Computed values

palladium (Pd) (space group Fm-3m), one bromine atom captured by a single vacancy, Br adjacent to 12 Pd; r2SCAN (remark: run without spin, though r2SCAN would give the crystal moments); shortest bromine-palladium distance 2.81 Å; Br offset from the closest perfect-lattice Pd position (a vacancy) 0.00 Å